Computed values

Q: What does DFT (PBEsol) give for a (001)-oriented slab of Y2Al3As2 (slab thickness of about 14 Å, indexed in the ordered cell, As atoms nearest the surface replaced with Sb)?
A: The ⟨dNN⟩ is 2.786 Å, the height difference Δz between the highest and lowest atoms is 12.72 Å and the distance from a substituent to the closest unsubstituted atom of the slab is 2.806 Å.

Q: What does WC give for the L21 VCo2Al(110) surface (thickness t = 6.0 Å)?
A: The net spin moment is 0.02 μ_B/atom.

Q: What does r2SCAN meta-GGA give for the B31 nickel monosilicide(001) surface (thickness t = 5.5 Å)?
A: The mean density of states in a window of roughly ±0.2 eV centred on EF is 0.566 states/eV per atom.

Q: What does r2SCAN meta-GGA give for Na4Br3F (space group Pm-3m)?
A: The ΔEf is -2.03 eV/atom.

Q: What does r2SCAN meta-GGA give for NbW3S8 (space group P-6m2) (remark: doubtful)?
A: The mean density of states in a window of roughly ±0.4 eV centred on EF is 0.180 states/eV per atom.

Task: estimate the DFT (PBEsol) result for a Zr-for-Gd substitution in zinc-blende gadolinium monoxide (1-in-16 replacement).
Answer: ΔE_sub 0.72 eV

Task: estimate the r2SCAN+D3(BJ) result for a Bi-for-Te substitution in vulcanite copper monotelluride (space group Pmmn) (dopant: Bi, 6.25%).
Answer: mean density of states in a window of roughly ±0.4 eV centred on EF 0.346 states/eV per atom

Q: What does DFT (PBE) give for the TiMoC(11-20) surface (space group P3m1) (thickness t = 4.5 Å)?
A: The surface formation energy is 2.93 J/m2.